{"formula": "2H-WS2", "sg": "P63/mmc", "case": "Mg on W's site", "xc": "DD-RSH-CAM", "zero phonon line (hole capture at charge -2) [eV]": 0.96, "relaxation energy (hole capture at charge -2) [eV]": 0.04, "emission peak if radiative (hole capture at charge -2) [eV]": 0.92, "emission width at 300 K (hole capture at charge -2) [eV]": 0.11}
{"formula": "the reaction Al(CH3)3* + RuCl2(CO)3* → Al(CH3)3Cl* + RuCl(CO)3* on Ru(0001)", "xc": "r2SCAN+rVV10//rev-vdW-DF2", "remark": "this method puts whole depositions too far uphill; a bond is so stretched that an adsorbate may be little more than its pieces", "reaction energy (each species adsorbed separately) [eV]": -1.22}
{"formula": "clean NiSi(010) surface (indexed in Pnma with b as the shortest axis)", "case": "surface Ni atom (bonded to 4 Si, and to Si of the adsorbate; level with the adsorbate-free surface's top heavy atom) beside reacted SiCl2 (split into ClSi (on Ni and Si) and Cl (on Si)), coverage 0.89 × 10¹⁴ cm⁻²", "xc": "r2SCAN on r2SCAN+rVV10 geometries", "remark": "the thin slab distorts; the surface is metastable, as it has a lower form; other products may be lower", "Bader charge of Ni (ground state) [e]": -0.56, "Bader charge of Ni (with the core hole, counting its charge) [e]": -0.19}
{"formula": "C", "sg": "Fd-3m", "case": "H on C's site, charge +1, H relaxed off the site, no free-carrier scattering, 1e20 defects/cm³", "xc": "r2SCAN + T-matrix and Boltzmann transport", "remark": "this method missed its lab check on dopants that give free carriers", "lattice thermal conductivity at 300 K (with only the defect's mass change) [W/(m K)]": 1660, "lattice thermal conductivity at 300 K (with only the defect's force-constant change) [W/(m K)]": 609}
{"formula": "polar orthorhombic (Pca21) ZrO2", "case": "clamped to the polar phase's (001) plane at 0% biaxial strain, in its own lowest orientation", "xc": "r2SCAN meta-GGA", "remark": "not checked against measurements", "energy relative to the polar Pca21 film [meV per formula unit]": 0.0}
{"formula": "the reaction hfac* + CH3OH* → Hhfac* + CH3O* on Rh(211)", "case": "Hhfac: hexafluoroacetylacetone (enol), hfac: hexafluoroacetylacetonate", "xc": "optB88-vdW//rev-vdW-DF2", "remark": "the same calculation in rev-vdW-DF2 missed its lab check", "activation barrier from the separately adsorbed reactants [eV]": 0.27}
{"formula": "clean Mo(110) vs. amorphous SiO2 with 4.1 OH/nm²", "case": "initial uptake of bis(cyclopentadienyl)dihydridomolybdenum after the inhibitor acetylacetone (enol) (100 Pa; a full layer wherever it stays), precursor gas at 10 Pa", "xc": "transition-state theory on optB88-vdW//r2SCAN+rVV10 (no better than guessing on published processes)", "remark": "r2SCAN+rVV10 missed its lab check on sticking probabilities; first steps on ideal surfaces, not a film's selectivity; one patch of a glass that a learned potential made; the slab has a lower form; this approach missed its lab check on selectivity; uptake on Mo(110) may be too high; uptake on SiO2 may be too high", "log10 of the uptake rate on Mo(110) over that on SiO2 (350 °C)": -25.7}
{"formula": "bare Co(0001)", "case": "surface Co atom (bonded to 9 Co, and to Cl of the adsorbate; 0.1 Å above the adsorbate-free surface's top heavy atom; one of 7 alike) beside the adsorbed product of the step MoOCl4 → MoOCl3* + Cl*, coverage 1.19 per nm²", "xc": "r2SCAN+rVV10", "remark": "the product may have lower forms", "shortest bond length Co-Co [Å]": 2.41, "longest bond length Co-Co [Å]": 2.51, "bond length Co-Cl (to the adsorbate) [Å]": 2.43}
{"formula": "10-cation-layer brookite TiO2(100) slab in vacuum", "case": "hkl relative to a 9.2 Å × 5.4 Å × 5.1 Å cell, unpassivated", "xc": "one-shot HSE06 on r2SCAN+rVV10 orbitals and geometries", "remark": "this method missed its lab check; the k-mesh can miss a band edge", "ionisation energy (from the bulk band edge, mean of both faces) [eV]": 8.69}
{"formula": "amorphous InGaZnO4 with a low mass density of 4.75 g cm⁻³", "case": "O atom (bonded to 1 In, 1 Ga and 1 Zn at 1.82 to 2.13 Å), pristine structure from quench run 7", "xc": "r2SCAN with semicore states", "remark": "such values missed their lab check; a learned potential made the glass", "quadrupole coupling C_Q of ¹⁷O [MHz]": 5.15}
{"formula": "free-standing (001) slab of nonpolar orthorhombic (Pbcn) Hf0.5Zr0.5O2 with 8 cation layers", "case": "pristine surface, alternating planes of hafnium and zirconium, indexed using lattice parameters 5.0, 5.7 and 5.2 Å", "xc": "r2SCAN+rVV10", "remark": "not checked against measurements", "mean bond length in cation layer 1 (counted from the surface, mean of both faces) [Å]": 2.025, "mean bond length in cation layer 2 (counted from the surface, mean of both faces) [Å]": 2.085, "mean bond length in cation layer 3 (counted from the surface, mean of both faces) [Å]": 2.091, "mean bond length in cation layer 4 (counted from the surface, mean of both faces) [Å]": 2.089}
{"formula": "methylated amorphous SiO2 with 2.8 Si-CH3/nm² and 1.4 OH/nm² (model of SiOCH)", "case": "hydridodimethylaluminium adsorbed, slab cell with a surface area of 1.45 nm²", "xc": "transition-state theory on rev-vdW-DF2//r2SCAN+rVV10", "remark": "not checked against measurements; one patch of a glass that a learned potential made; the slab may have a lower form", "Arrhenius activation energy of molecular desorption (250 °C) [eV]": 0.89, "log10 of the rate constant of molecular desorption in s⁻¹ (150 °C)": 7.0, "log10 of the rate constant of molecular desorption in s⁻¹ (250 °C)": 9.1, "log10 of the rate constant of molecular desorption in s⁻¹ (350 °C)": 10.5, "log10 of the rate constant of molecular desorption in s⁻¹ (450 °C)": 11.4}
{"formula": "dissociation of adsorbed CH into adsorbed C and H atoms on Ir(111) with 7.8 preadsorbed CH per nm²", "case": "lateral cell area: 1.03 nm²", "xc": "harmonic transition-state theory on RPBE//rev-vdW-DF2", "log10 of the forward rate constant in s⁻¹ (200 °C)": 0.0, "log10 of the forward rate constant in s⁻¹ (300 °C)": 2.4, "log10 of the forward rate constant in s⁻¹ (400 °C)": 4.0, "log10 of the backward rate constant in s⁻¹ (300 °C, per site at unit coverages)": 9.9}
{"formula": "surface step CH3CH* + O* → CH3C* + OH* on the (110) face of tungsten", "xc": "optB88-vdW//rev-vdW-DF2", "remark": "not checked against measurements", "reaction energy (each species adsorbed separately) [eV]": 0.31}
{"formula": "AlRu", "sg": "Pm-3m, cubic", "case": "under uniaxial tension along [100], all other stress components relaxed", "xc": "r2SCAN meta-GGA", "transverse strain (perpendicular to the load and to [010], at 1% tensile strain) [%]": -0.3, "transverse strain (perpendicular to the load and to [010], at 2.5% tensile strain) [%]": -0.8, "transverse strain (perpendicular to the load and to [010], at 5% tensile strain) [%]": -1.5, "transverse strain (perpendicular to the load and to [010], at 7.5% tensile strain) [%]": -2.1, "transverse strain (perpendicular to the load and to [010], at 10% tensile strain) [%]": -2.8, "transverse strain (perpendicular to the load and to [010], at 12.5% tensile strain) [%]": -3.4}
{"formula": "solid Ta(NtBu)(NMe2)3", "case": "molecular crystal, space group R-3, 2 formula units per primitive cell, hypothetical packing copied from the Nb analogue, an ordered model of a disordered crystal", "xc": "rev-vdW-DF2", "density [g/cm³]": 1.673, "lattice constant a [Å]": 11.181, "lattice constant c [Å]": 21.143, "lowest optical phonon wavenumber at Γ [cm-1]": 33}
{"formula": "BN", "sg": "F-43m", "case": "Ta on B's site, charge +2, no free-carrier scattering, 1e20 defects/cm³", "xc": "HSE06 (partly with r2SCAN force constants) + T-matrix and Boltzmann transport", "remark": "the same calculation in r2SCAN missed its lab check on dopants that give free carriers; the defect's scattering is probably a little low; from a small supercell, whose images affect the defect strongly", "reduction of the lattice thermal conductivity at 300 K [%]": 72, "added thermal resistivity at 300 K [m K/kW]": 2.8}
{"formula": "the aqueous cleavage of the Zn-O bond of Zn(OH)(H2O)2-OZn(OH)(H2O)2 (a cluster model of an oxide of In, Ga, Zn or Sn, such as IGZO or ITO) by H2PO4⁻", "case": "3 further explicit waters, etchant at 1 mol/L, a path on which the metal first binds the new group", "xc": "B3LYP-D4/C-PCM", "remark": "this method missed its lab check; the metal has fewer neighbors than in many solids, so may react far more easily than its film; the metal may hold too few waters; ωB97M-V's barriers on metals are below measured ones; forms with a further bridge, which can be much lower, were left out", "Gibbs energy rise at 25 °C (between the two points that set ωB97M-V's barrier) [kJ/mol]": 22.7}
{"formula": "SnNi4Sc", "sg": "F-43m, cubic", "case": "crystal structure from r2SCAN", "xc": "r2SCAN + Boltzmann transport with a constant mean free path", "remark": "this method missed its lab check; the bands' parts of the mean Hall coefficient nearly cancel, so unequal scattering could change even its sign", "ordinary weak-field Hall coefficient at 295 K (negative if electron-like) [×10⁻¹⁰ m³/C]": 0.571}
{"formula": "Mn single atom on a free-standing 1H-MoSe2 monolayer with a single O-for-Se substitution in the top Se layer", "case": "where the adatom comes to rest after approaching the upper face", "xc": "r2SCAN+rVV10", "Bader charge of Mn [e]": 0.82, "Hirshfeld moment of Mn [μB]": 5.20, "net spin moment [μB]": 5, "shortest Mn-O distance [Å]": 2.03, "shortest Mn-Se distance [Å]": 2.71, "shortest Mn-Mo distance [Å]": 2.98}
{"formula": "rutile SnO2", "sg": "P4_2/mnm, tetragonal", "case": "F interstitial (F_i)", "xc": "r2SCAN meta-GGA", "remark": "the guest may have taken a host atom's site; this charge state isn't settled", "Bader charge of the F atom (defect charge +2) [e]": -0.78}
{"formula": "gas-phase ion-pair formation e⁻ + In(OiPr)2 → In(OiPr)⁻ + OiPr⁺ (rearranged) + e⁻", "xc": "r2SCAN-D4//ωB97X-D3(BJ)", "remark": "not checked against measurements", "thermochemical threshold energy at 0 K [eV]": 6.69}
{"formula": "a 4-atom Ni cluster on Al(111)", "xc": "r2SCAN+rVV10", "remark": "this method missed its lab check; reactions weren't searched for, so a lower one may exist", "energy of a form that breaks surface bonds, relative to the lowest intact form [eV]": -2.75}
{"formula": "amorphous Ga2O3", "case": "O atom (neighbours Ga at 1.83 Å (which has 4 O), Ga at 1.88 Å (4 O), Ga at 2.01 Å (5 O)), defect-free, quenched sample 4", "xc": "r2SCAN ΔSCF", "remark": "not checked against measurements; a learned potential made the glass", "core-level O 1s binding-energy shift (relative to its element's mean in the defect-free film) [eV]": 0.37}
{"formula": "free-standing monolayer TiS3", "xc": "r2SCAN+rVV10 + spin-orbit coupling", "calculated band gap [eV]": 0.52}
{"formula": "Ga2Hf", "sg": "I4_1/amd, tetragonal", "case": "crystal structure from r2SCAN", "xc": "HSE06 hybrid DFT", "ballistic conductance per area (across the (001) plane) [×10¹⁵ S/m²]": 0.298, "ballistic conductance per area (across the (100) plane) [×10¹⁵ S/m²]": 0.444, "ballistic conductance per area (across the (110) plane) [×10¹⁵ S/m²]": 0.456, "ballistic conductance per area (across the (101) plane) [×10¹⁵ S/m²]": 0.440, "ballistic conductance per area (across the (111) plane) [×10¹⁵ S/m²]": 0.455}
{"formula": "dissociative electron attachment to gas-phase AuCl(NH3) giving Au(NH3)⁻ (a weakly bound complex of fragments) + Cl", "xc": "PBE0-D3(BJ)//ωB97X-D3(BJ)", "remark": "not checked against measurements", "thermochemical threshold energy at 0 K [eV]": 2.53}
{"formula": "ZrBi2", "sg": "Pnnm", "case": "r2SCAN structure, axes c < a < b", "xc": "LAK + Boltzmann transport with a constant mean free path", "remark": "not checked against measurements; without dispersion, so weakly bound layers or chains may lie too far apart", "transverse orbital magnetoresistance Δρ/ρ (averaged over three axes, with field times mean free path at 100 T nm) [%]": 5.3, "transverse orbital magnetoresistance Δρ/ρ (averaged over three axes, with field times mean free path at 1000 T nm) [%]": 120, "longitudinal orbital magnetoresistance Δρ/ρ (averaged over three axes, with field times mean free path at 100 T nm) [%]": 1.9, "longitudinal orbital magnetoresistance Δρ/ρ (averaged over three axes, with field times mean free path at 1000 T nm) [%]": 18}
{"formula": "a-InGaZnO (In:Ga:Zn = 10:1:1)", "case": "In atom (bonded to 5 O at 2.07 to 2.24 Å), pristine structure from quench run 2", "xc": "r2SCAN with semicore states", "remark": "such values missed their lab check, which had only other elements; a learned potential made the glass", "quadrupole coupling C_Q of ¹¹⁵In [MHz]": -287}
{"formula": "initially bare bixbyite In2O3(111), after adsorbing 3.4 HF per nm²", "case": "1.78 nm² cell", "xc": "r2SCAN+rVV10", "remark": "a rebuilt layer, which a real surface needn't reach", "mean Bader charge before the modification (surface O bonded to 1 H of the added atoms) [e]": -1.24, "mean Bader charge after the modification (surface O bonded to 1 H of the added atoms) [e]": -1.26, "mean length of the intact back bonds to In before the modification (surface O bonded to 1 H of the added atoms) [Å]": 2.140, "mean length of the intact back bonds to In after the modification (surface O bonded to 1 H of the added atoms) [Å]": 2.262}
{"formula": "amorphous Al2O3", "case": "one N2 molecule, at one cell's bottleneck, centred 1.65 Å from the nearest atom of the undisturbed glass, closest contact N to Al 1.89 Å", "xc": "PBE0-D3(BJ) on r2SCAN+rVV10 geometries", "remark": "not checked against measurements; a learned potential made the glass; bonds of the glass change; for the intact gas, which may also react with the glass; the gas only turns or shifts at the saddle; the gas is partly an ion, which semilocal DFT favours; a lower path may be missing", "barrier to permeation (highest point of the easiest path through the glass, relative to the free gas) [eV]": 5.56, "barrier to diffusion (highest point of the easiest path through the glass, relative to the lowest site) [eV]": 4.95}
{"formula": "zinc blende Al0.75Sc0.25N doped with 8.33% Ga on the cation sites", "case": "zero stress, one Al32Sc12Ga4N48 special quasirandom structure (SQS)", "xc": "r2SCAN+rVV10", "volume per cation site [Å³]": 22.78}